Simulation summary

Task: estimate the r²SCAN result for the Co interstitial in calcium fluoride in Fm-3m.
Answer: distance from the Co atom to its nearest neighbour, F (charge +3) 2.04 Å, distance from the Co atom to its nearest neighbour, F (charge +2) 2.17 Å, distance from the Co atom to its nearest neighbour, F (charge +1) 2.22 Å, distance from the Co atom to its nearest neighbour, F (charge 0) 2.43 Å, distance from the Co atom to its nearest neighbour, F (charge -1) 2.02 Å and distance from the Co atom to its nearest neighbour, F (charge -2) 2.01 Å